First-principles data

N vacancy near the interface of SiO2 on Si3N4 (model 2), at a depth of 2.2 Å in amorphous Si3N4 from interface 2, 3-fold coordinated by Si
functional: HISS
remark: one site in one model; not converged with the cell's size; the same calculation in HSE06 missed its lab check
(+3/+1) charge transition level above the VBM of amorphous Si3N4: 1.85 eV

V_N near the a-Al2O3/a-Si3N4 interface, at a depth of 3.1 Å in amorphous Si3N4 from interface 2, 3-fold coordinated by Si
functional: r²SCAN
remark: one site in one model; a metastable level in HSE06; not converged with the cell's size; the same calculation in HSE06 missed its lab check
(+1/0) charge transition level above the VBM of amorphous Si3N4: 2.45 eV